First-principles data

| Compound | Symmetry | Case | Theory | Remark | Result |
|---|---|---|---|---|---|
| dissociation of adsorbed HCHO into adsorbed CH2 and O on C6H6-precovered Mo(110) (1.7 C6H6 per nm²) | - | 1.75 nm² cell | r2SCAN+rVV10//rev-vdW-DF2 | not checked against measurements | reaction energy for separately adsorbed reactants and products -1.74 eV |
| a-InGaO (In:Ga = 2:1) | - | In atom (bonded to 6 O; 2.89 Å from the defect) at interstitial H (charge -1; as a hydroxyl; nearest metals Ga at 2.4 Å, In at 2.5 Å, In at 2.7 Å, In at 2.9 Å and In at 3.0 Å) | r2SCAN | such values missed their lab check, which had only other elements; a learned potential made the glass; the structure isn't a minimum in HSE06; it may ionize in a larger cell; metals trap two of the electrons, and in HSE06 such forms are almost never as stable as charge +1 | ¹¹⁵In C_Q 259 MHz; η (EFG) 0.27 |
| molybdenum phosphide | P-6m2 | tungsten diffusion by exchange with a vacancy, on Mo's site, paired with a vacancy of Mo | PBEsol on r2SCAN geometries | the same calculation in r2SCAN missed its lab check; a structure wasn't relaxed in its final electronic state | activation energy of diffusion at a fixed vacancy concentration 4.38 eV |
| Ge(100)-(2×1) surface with one OH and one H per dimer (all OH on the same side of the dimer row) | - | etch step (*Ge)2(*GeH)Ge(OH) + H2O(g) → (*Ge)2Ge(OH)2 + *GeH2 (H2O breaking the Ge-Ge dimer bond), at the Ge that starts bonded to O at 1.80, Ge at 2.44, Ge at 2.45 and Ge at 2.51 Å, whose 2.51 Å bond breaks, 1.28 nm² cell | rev-vdW-DF2//r2SCAN+rVV10 | r2SCAN+rVV10 missed its lab check on barriers | activation energy E_a with respect to the adsorbed reactant state 1.08 eV; energy of the transition state with respect to the infinitely separated reactants 0.41 eV; backward barrier 0.55 eV |
| gaseous RuH(hfac)(CO)2⁻ | - | anion of: dicarbonyl(hexafluoroacetylacetonato)hydridoruthenium | ωB97M-V//ωB97X-D3(BJ) | - | spin multiplicity of the ground state 2 |
| the reaction Si2H6* → SiH3SiH2* + H* on Si-terminated NbSi2(10-12) precovered with 3.9 N(CH3)2 per nm² | - | 1.53 nm² cell | harmonic transition-state theory on RPBE//rev-vdW-DF2 | the surface itself rearranges; the layer rearranges into a higher form than its reference, and a lower one may exist; an adsorbed state may be short-lived | base-10 logarithm of the per-site reverse rate constant in s⁻¹ at 300 °C and unit coverages 6.4 |
| a-HfO2 functionalized with OH at 6.7 groups/nm² | - | O atom (in a molecule with no bond to the surface; bonded to H and S; donating an H bond to O) of intact adsorbed MeSO3H, coverage 0.84 per nm² | HSE06 ΔSCF on r2SCAN+rVV10 geometries | not checked against measurements; one small patch, and a learned potential made the glass; at best metastable, as a reacted form is lower | core-level O 1s binding-energy shift (relative to O bonded to H and S in gaseous MeSO3H) -2.60 eV |
| perovskite BaZrO3 with 4 Ba replaced by Ca in a supercell of 8 formula units | - | one quasi-random cell, stress-free, space group Pm | r2SCAN+rVV10 | not checked against measurements | maximum displacement of calcium atoms from their ideal sites 0.48 angstrom; maximum displacement of zirconium atoms from their ideal sites 0.15 angstrom |
| h-BN | P63/mmc | C on B's site next to a vacancy of B, at the measured lattice, charge 0, Cs symmetry, atom: the defect's C, with 3 N as neighbours | r2SCAN | - | ω_E (stiffest axis, all other atoms clamped) 1246 cm-1; second-highest vibrational wavenumber from the single-atom partial Hessian (all other atoms frozen) 1082 cm-1; single-atom vibrational frequency in the softest direction with all other atoms frozen 681 cm-1 |
| clean Co(0001) surface | - | surface Co atom (bonded to 9 Co, and to C of the adsorbate; 0.2 Å above the adsorbate-free surface's top heavy atom) beside intact adsorbed MgCp2, coverage 1.19 per nm² | r2SCAN ΔSCF on r2SCAN+rVV10 geometries | its lab check passed, but had no case like this; partly dissociated, with a bond stretched by over 18%; at best metastable, as a reacted form is lower; about the mean of a spin-split line | Co 2p3/2 chemical shift referenced to the substrate's own Co 2p3/2 line -0.11 eV; Co 2p3/2 core-level shift excluding final-state screening, relative to the same line of the substrate -0.14 eV; core-hole screening contribution to the Co 2p3/2 BE shift relative to the substrate signal 0.03 eV |
| Si-O bond-breaking step in wet etching of low-k OSG (modeled by the Si(CH3)(OH)2-OSiH3 cluster) by H3PO4 plus H3O⁺ in water | - | 3 further explicit waters, etchant at 1 mol/L, its parts already together, associative path | ωB97M-V/C-PCM//B3LYP-D4 | this method missed its lab check; the change with temperature is unreliable | per-bond log10 TST rate (rate in s⁻¹) for 1 M preassociated etchant at T = 80 °C -3.1; per-bond log10 TST rate (rate in s⁻¹) for 1 M preassociated etchant at T = 160 °C -2.3 |
| a-GaZnO (Ga:Zn = 5:1) | - | Zn atom (bonded to 4 O; 3.14 Å from the defect) at interstitial H (charge +1; as a hydroxyl; nearest metals Ga at 2.3 Å, Zn at 2.3 Å, Ga at 2.6 Å, Ga at 2.7 Å and Ga at 2.8 Å) | r2SCAN | such values missed their lab check; a learned potential made the glass; includes a lasting rearrangement of the glass | nuclear quadrupole coupling constant C_Q of ⁶⁷Zn 13.1 MHz; η (EFG) 0.80 |
| a-InZnO (In:Zn = 1:3) | - | H atom (neighbours Zn at 1.84 Å (which has 3 O), In at 1.87 Å (4 O), Zn at 2.20 Å (4 O); nearest O at 2.56 and 2.62 Å) at an O vacancy holding one H (charge +1; as H on metal; the missing O was bonded to 1 In and 3 Zn; nearest metals In at 1.8 Å, Zn at 2.1 Å, Zn at 2.2 Å, Zn at 2.2 Å and In at 3.3 Å) | r2SCAN | such values missed their lab check, which had only other elements; a learned potential made the glass | ²H QCC (C_Q) 0.040 MHz; η (EFG) 0.68 |
| a-InGaZnO (In:Ga:Zn = 1:3:6) | - | Ga atom (bonded to 4 O; 3.63 Å from the defect) at an O vacancy (charge +2; the missing O was bonded to 2 Ga and 2 Zn; nearest metals Zn at 2.1 Å, Ga at 2.5 Å, Zn at 2.5 Å, Ga at 3.3 Å and Ga at 3.3 Å) | r2SCAN | such values missed their lab check; a learned potential made the glass; includes a lasting rearrangement of the glass | NQCC C_Q for Ga-71 -17.8 MHz; η (EFG) 0.51 |
| N substituting for O near the SiO2/Al0.25Ga0.75N interfaces on both polar faces | - | 1.2 Å into the amorphous SiO2 from interface 2, the N face, (000-1), of Al0.25Ga0.75N against SiO2, at a site bonded to 2 Si, Fermi level at the VBM of Al0.25Ga0.75N, against N2 molecules and O2 molecules | r2SCAN | one site in one model; not checked against measurements | formation energy of the defect with charge q = 0 4.18 eV; formation energy of the defect with charge q = -1 5.55 eV |
| aqueous Ga-N scission with F⁻ as the etching species (GaF2(H2O)-NHGa(OH)2(H2O) cluster for GaN) | - | 3 further explicit waters, etchant at 1 mol/L, a path on which the metal first binds the new group | ωB97M-V/C-PCM//B3LYP-D4 | this method missed its lab check; the change with temperature is unreliable; the metal has fewer neighbors than in many solids, so may react far more easily than its film; the metal may hold too few waters; ωB97M-V's barriers on metals are below measured ones; forms with a further bridge, which can be much lower, were left out | log10(k_Eyring/s⁻¹) per bond at 80 °C with 1 mol/L etchant 4.1 |